DFT results

Formula, Space group, System, Functional, Remark, Result
"P42/nmc tetragonal ZrO2, La on 12.5% of cation sites, compensating O vacancies on 3.12% of O sites", -, "fully relaxed Zr28La4O62 supercell, one special quasi-random structure", r²SCAN+rVV10, -, density ρ 6.133 g cm⁻³; effective polar phonon frequency 221 cm⁻¹
gas-phase dissociation MoO2(OEt) → MoO2 + OEt, -, -, B2GP-PLYP-D3(BJ)//ωB97X-D3(BJ), not checked against measurements; a structure keeps a stray imaginary mode, bond cleavage energy at 0 K 4.58 eV
PdGe, Pnma, "slip by [001] on (010), between atomic planes 1.78 Å apart, axes b < a < c", DFT (r2SCAN), not checked against measurements, "γ_usf with in-plane atomic positions held fixed and relaxation along the plane normal 1190 mJ/m²; fractional slip displacement at the energy maximum, relaxed only along the plane normal 0.29; ideal shear strength (atoms relaxed only normal to the slip plane) 11.89 GPa"
Co, "P63/mmc, no. 194", "silicon atoms randomly occupying cobalt lattice sites, 12.0 per 100 host sites, ferromagnetic initial configuration", DFT-PBEsol, -, closest Si···Si contact 2.46 Å; closest Si···Co contact 2.28 Å; closest Co···Co contact 2.35 Å
the gas-phase reaction WO2Br2 + SiH4 → WO2HBr + SiH3Br, -, -, r²SCAN-D4//PBE0-D3(BJ), not checked against measurements, "enthalpy of activation, ΔH‡, at T = 298 K for a single step, with separated reactants as the zero of enthalpy 104.7 kJ mol⁻¹"
Si(100)-(2×1) with one NH2 and one H coadsorbed on each dimer in a non-alternating arrangement along the row, -, "surface N atom (bonded to H and Si, and to Hf of the adsorbate; level with the adsorbate-free surface's top heavy atom) beside the adsorbed product of the step N-H* + HfCl4 → N-HfCl3* + HCl, adsorbed at a surface density of 0.85 × 10¹⁴ per cm²", r²SCAN+rVV10, the product may have lower forms, nitrogen–hydrogen bond length 1.02 Å; nitrogen–silicon bond length 1.73 Å; surface–adsorbate N–Hf bond length 2.00 Å
dissociation of adsorbed SiF(CH3)3 into adsorbed Si(CH3)3 and F on W(110), -, -, r²SCAN+rVV10//rev-vdW-DF2, the same calculation in rev-vdW-DF2 missed its lab check, reaction barrier measured from the adsorbed reactant 0.62 eV; transition-state energy referenced to the vapor-phase reactant -0.08 eV
reaction RuO(EtCp)* → Ru(EtCp)* + O* on Ru(10-15), -, -, optB88-vdW//rev-vdW-DF2, this method puts whole depositions too far uphill, "energy change of the surface reaction, each species adsorbed on its own -0.93 eV"
amorphous InGaZnO4 (cooled at 3 K/ps), -, "Ga atom (bonded to 4 O at 1.84 to 1.87 Å), defect-free, quenched sample 2", DFT (r2SCAN), such values missed their lab check; a learned potential made the glass, ⁷¹Ga quadrupolar coupling constant C_Q 10.3 MHz; η (EFG) 0.22
GaAs, "F-43m, no. 216", "Zn_i at the 30° Ga-core Shockley partial, Burgers vector 1/6⟨112⟩, line along ⟨110⟩, glide plane (111), core structure: glide set, with its core atoms paired along the line, one defect per 16.0 Å of line", DFT (r2SCAN), not checked against measurements, "charge transition level ε(+2/0) in the bulk, relative to the VBM 0.55 eV"
V_O defect in the interface region of a-Al2O3 on a-InGa3Zn2O8, -, "z = 0.3 Å into a-InGa3Zn2O8 (z = 0 at interface 1), bonding neighbors: 1 Al, 1 Ga, 1 Zn", hybrid DFT (HSE06), one site in one model; one charge is only metastable; the glass itself may hold the carrier; includes a wider rearrangement of the stack; not converged with the cell's size; a lower structure may be missing; this method missed its lab check; includes rebonding, mass-weighted structural difference between the equilibrium geometries in charge states +2 and 0 22.4 amu^½ Å
the gas-phase dissociative electron attachment e⁻ + RhCl(CO)2 → Rh(CO)2⁻ + Cl, -, -, CCSD(T)//ωB97X-D3(BJ), not checked against measurements, thermochemical reaction threshold ΔE(0 K) 1.51 eV
surface reaction CH3C(O)2CHC(CH3)O(ads) → acac(ads) + O(ads) on Cu(111), -, acac: acetylacetonate, rev-vdW-DF2, this method missed its lab check, reaction barrier measured from the adsorbed reactant 0.26 eV
reactant complex of the gas-phase protolysis Al(CH3CH(CH3)O)(CH3)2 + HCOOH → Al(CH3CH(CH3)O)(HCOO)(CH3) + CH4, -, singlet state, ωB97X-D3(BJ), -, ΔS with respect to the free reactants at 298 K and 1 bar -189.8 J/(mol K); Hirshfeld charge of the first reactant fragment -0.23 e
SiH2I2 on Co/Si-terminated CoSi(100), -, -, rev-vdW-DF2, "this method missed its lab check; an adsorbate has partly split; some starts fell apart, so it may be short-lived", "adsorption energy E_ads (negative = bound) -2.50 eV; energy of formation from HI(g), SiH4(g) and H2(g) -3.83 eV"
TaN, "P-6m2, no. 187", Ru_i defect, optB86b-vdW on r²SCAN geometries, not checked against measurements, Ru defect formation energy (reference: elemental bulk Ru) 11.25 eV
complexation of aqueous Ge(C2H4NO2)(OH)3(H2O) by C2H5NO2 to form Ge(C2H4NO2)2(OH)2 plus 2 H2O, -, "ligand, in any protonation state: glycinate", PBE0-D3(BJ)/SMD//B3LYP-D4 with 12 explicit outer waters, "not checked against measurements, and ωB97M-V/SMD's mean absolute error on binding constants is 1.8 log units", decadic logarithm of K_eq at 25 °C 3.7
SrCu2Ga, R-3m, -, LAK, not checked against measurements, combined area of the spin-up and spin-down Fermi surfaces 24.4 Å⁻²; v_F (Fermi-surface average) 8.56 ×10⁵ m/s; density of states at the Fermi level 0.469 states/(eV atom)
SiI3N(C(CH3)(NCH3))(CH3)* → Me-amd* + SiI3* on Ni-terminated δ-Ni2Si(100) (b < a < c), -, "Me-amd: N,N'-dimethylacetamidinate", harmonic transition-state theory on r²SCAN+rVV10//rev-vdW-DF2, "the same calculation in rev-vdW-DF2 missed its lab check on barriers; the path may rise further; only an estimate, as no saddle converged; further bonds break past the saddle", "log10 of the reverse rate constant in s⁻¹ at 300 °C, per site at unit coverages -5.8; log10 of the reaction probability per incident gas molecule at 300 °C 0.0"
amorphous In-Ga-Zn oxide (In:Ga:Zn = 3:2:1), -, "O atom (bonded to 1 In and 2 Ga; 2.70 Å from the defect) at an O vacancy holding one H (charge +1; as H on metal; the missing O was bonded to 2 In and 2 Ga; nearest metals In at 2.0 Å, Ga at 2.3 Å, In at 2.3 Å, Ga at 2.4 Å and In at 2.9 Å)", DFT (r2SCAN), "not checked against measurements; a learned potential made the glass; without the cell's charged background, about 0.2 eV higher per unit of positive charge; with the core hole its sign may differ", initial-state O 1s core-level binding energy shift relative to the O average in the defect-free film 0.23 eV; initial-state oxygen 1s core-electron binding energy minus that of the same atom without the defect 0.36 eV
amorphous oxide with a metal composition of In:Ga:Zn = 2:1:3, -, "O atom (bonded to 2 Ga and 1 Zn; 2.95 Å from the defect) at interstitial H (charge -1; as H on metal; nearest metals Ga at 1.6 Å, Ga at 2.0 Å, Zn at 2.6 Å, Zn at 3.1 Å and In at 3.3 Å)", HSE06 on r²SCAN geometries, such values missed their lab check; a learned potential made the glass; usually not the lowest form at this charge, nuclear quadrupole coupling constant C_Q of ¹⁷O 4.46 MHz
the gas-phase reaction Ge2H6 + HF → GeH3F + GeH4, -, -, r²SCAN-D4//PBE0-D3(BJ), not checked against measurements, ΔH_298K for the reaction -25.3 kJ mol⁻¹
polar orthorhombic (Pca21) HfO2 with Si on 6.25% of the cation sites, -, "(001) film at -3% biaxial strain, one quasi-random Hf30Si2O64 cell, single domain, axis 1 the long one and 3 along the polarization as counted from fluorite", DFT (r2SCAN), not checked against measurements, C44 97 GPa; C55 103 GPa; C66 144 GPa
NiAs-type NiBi, -, "single-crystalline, (11-20) top surface, I ∥ [0001], specularity parameter p = 0 at all surfaces", r²SCAN + a Boltzmann size-effect model, not checked against measurements; its bulk resistivity comes from a calculation that missed its lab check, "film resistivity ρ at t = 5 nm, T = 295 K 26.8 micro-ohm cm; film resistivity ρ at t = 10 nm, T = 295 K 19.5 micro-ohm cm; film resistivity ρ at t = 20 nm, T = 295 K 15.6 micro-ohm cm"
"GaMe3 adsorbed on hydroxylated monoclinic ZrO2(-111), with 4.5 bridging OH per nm²", -, "coverage 0.75 per nm², intact", r²SCAN+rVV10, a bond of the surface opens, "E_def(surface) 0.39 eV; deformation energy of the adsorbate 0.32 eV; interaction term of the adsorption energy, with adsorbate and surface in their deformed geometries -2.08 eV; nonlocal dispersion component of E_ads -0.38 eV"
reaction MoO2I2(g) + 1/2 chd(g) → Mo(s) + 1/3 C6H6(g) + CO2(g) + 2 HI(g), -, "chd: 1,3-cyclohexadiene", optB88-vdW//rev-vdW-DF2, "this method missed its lab check, putting depositions too far uphill", "electronic reaction energy ΔE_r 1.62 eV; free energy change of the reaction at 200 °C, 1 bar of each gas 0.33 eV; free energy change of the reaction at 300 °C, 1 bar of each gas 0.10 eV; free energy change of the reaction at 400 °C, 1 bar of each gas -0.12 eV"
F-terminated α-Al2O3(0001) (15.3 F/nm²), -, "ligand transfer F* + TiCl4 → Cl* + TiFCl3, which hands Cl to a top Al atom (originally bonded to 3 O and 3 F), in-plane supercell area: 1.37 nm2", ωB97M-V//r²SCAN+rVV10, r2SCAN+rVV10 missed its lab check on barriers; a surface atom is also pulled from its site; the product has a lower form, "overall barrier height with desorption, max(E_j − E_i) for state j after state i 3.16 eV"
oxygen vacancy in TaN(001)/a-SiO2/TaN(001) stack with 4.0 extra O atoms per nm², -, "in the a-SiO2 dielectric, 5.9 Å from the terminating plane of the electrode at interface 1, first shell of 2 Si, density per area 8.0×10¹³ cm⁻²", hybrid DFT (HSE06), one site in one model; not checked against measurements, "defect formation energy, E_F set by the metal electrode, μ from the total energy of the O2 molecule 5.69 eV; energy to move O from this site to the nearer interface (negative if favorable) 2.32 eV"
yttrium aluminum garnet (Y3Al5O12), -, "Ti_Al defect, Wyckoff 16a site, 6-fold coordinated by O, mean neighbour distance 1.92 Å", hybrid DFT (HSE06), this method missed its lab check on levels, "E_ZPL (hole capture, initial charge 0) 4.17 eV; d_FC (hole capture, initial charge state 0) 1.14 eV; average phonon energy for hole capture in charge state 0 81 meV; Huang–Rhys factor S (lower bound, hole capture, q = 0) 14.2; classical hole capture barrier (q = 0) 2.01 eV; PL peak position for radiative hole capture by the 0 charge state 3.03 eV"
reaction CN* → C* + N* on Ir(111) precovered with 7.8 CH per nm², -, periodic surface cell of 1.03 square nanometres, rev-vdW-DF2, "this method missed its lab check on clean surfaces' barriers; the barrier may be too high, as the path starts above the reactants' lowest state", "reaction barrier measured from the adsorbed reactant 3.01 eV; activation energy of the reverse reaction from the separately adsorbed products 1.85 eV; transition-state energy relative to that on the clean surface, both referenced to the gas phase 1.40 eV"
gas-phase dissociation AlCl2(StBu)⁺ → AlCl(StBu) + Cl⁺, -, -, ωB97M-V//ωB97X-D3(BJ), not checked against measurements, ΔE_diss(0 K) 9.14 eV
InP, "F-43m, no. 216", pure shear stress on the (111) plane in the [-1-12] direction, DFT (r2SCAN), past the first instability in r2SCAN, elastic strain energy per atom at a shear strain of 31.5% 251.1 meV/atom; elastic strain energy per atom at a shear strain of 35% 302.9 meV/atom; elastic strain energy per atom at a shear strain of 36.8% 328.4 meV/atom; elastic strain energy per atom at a shear strain of 38.5% 353.4 meV/atom